Simulation summary

| Compound | Space group | System | Functional | Remark | Bulk modulus [GPa] | lab value |
|---|---|---|---|---|---|---|
| MgO4SrZn2 | I-42m | - | SevenNet-l3i5 (machine-learned potential) | - | 82 | - |
| I4K2RbTl | P2/m | - | SevenNet-l3i5 (machine-learned potential) | - | 11 | - |
| Cu2GaZr | P6_3/mmc | - | MACE-MPA-0 (machine-learned potential) | - | 131 | - |
| CaO2P2Sc2Sr | Pm | - | PBEsol | - | 55 | - |
| CsGaSe2 | C2/c | - | MACE-MPA-0 (machine-learned potential) | - | 13 | - |
| Ir3PtSn8 | Pm-3m | - | HSE06 | - | 126 | - |
| TiAg2Sb | P4/mmm | - | PET-OMAD-S (machine-learned potential) | - | 102 | - |
| Al2InN4Sc | I-4 | - | PBEsol | - | 169 | - |
| Hf2Ta3NbC6 | P-3m1 | - | SevenNet-l3i5 (machine-learned potential) | - | 291 | - |
| SrZrAs2O8 | C2/m | - | SevenNet-l3i5 (machine-learned potential) | - | 53 | - |
| Nb3C2 | R-3c | - | PBEsol | - | 273 | - |
| CaSnTi2O6 | Amm2 | - | LDA | - | 100 | - |
| AsMg2P3Si2 | C2 | - | PBEsol | - | 72 | - |
| silicon(IV) oxide | C222_1 | at 4 GPa | PBEsol | - | 37 | SiO2 (amorphous, fused quartz) at ambient pressure: bulk modulus 36.5 GPa (approximate) |
| AuLa3Ni2 | P4/mmm | - | PBEsol | - | 71 | - |
| AgTl4AlSe8 | P-42m | - | SevenNet-l3i5 (machine-learned potential) | - | 20 | - |
| Cd2GeP4Si | I-4 | - | PET-OMAD-S (machine-learned potential) | - | 76 | - |
| CeCl6CsRb2 | R3 | - | r2SCAN | - | 14 | - |
| Co4Pt2Ni2AlSi3 | Fmm2 | - | r2SCAN | - | 192 | - |
| Ag2GaSScSe3 | P1 | - | SG4 | - | 35 | - |
| Sc3GaN | Pm-3m | - | PBEsol | - | 120 | - |
| BaClN2Sr | P-1 | - | PBEsol | - | 46 | - |
| OsBiSb | Pmn21 | - | PET-OMat-S+D3(BJ) (machine-learned potential) | - | 125 | - |
| beryllium monoxide | P6_3/m | - | r2SCAN | - | 178 | BeO (bromellite, P63mc): bulk modulus 210 GPa |
| BeCd3S3Te | R3m | - | PBEsol | - | 60 | - |
| SrMgS2 | P4/mmm | - | PBEsol | - | 61 | - |
| Al3Hf2W | R-3m | - | HISS | - | 161 | - |
| HfZr2CN2 | I4mm | - | PET-OMAD-S (machine-learned potential) | - | 236 | - |
| BaF6KLa | P3 | - | PET-MAD-S 1.6 (machine-learned potential) | doubtful | 65 | - |
| GeNbRh | F-43m | - | PET-OMAD-S (machine-learned potential) | - | 189 | - |
| HgCN2 | I-42d | - | PBEsol | - | 28 | - |
| AgRu2Ta | I-4m2 | - | HSE06 | - | 254 | - |